First-principles data

With DD-PBE0 on HSE06 geometries, we obtain for Zn on Zr's site in monoclinic ZrO2 in P21/c (charge -1, spin 1/2, about C1 symmetry, nucleus: Zr with 7 O at 2.02 to 2.33 Å, 4.67 Å from the atom with the most spin) (remark: this charge is never the stable one) a quadrupole interaction constant eQV_zz/h for zirconium-91 of -24.3 MHz and a spin density integrated over the atom's Voronoi cell of 0.002 electrons. With r2SCAN on HSE06 geometries, we obtain for tantalum on the hafnium site in HfO₄Zr in Pc, No. 7 (polar orthorhombic phase, Hf and Zr in alternate (001) planes, charge 0, spin 1/2, about C1 symmetry, nucleus: Zr with 7 O at 2.04 to 2.26 Å, 3.92 Å from the atom with the most spin) (remark: not checked against measurements) a quadrupole interaction constant eQV_zz/h for zirconium-91 of 17.2 MHz.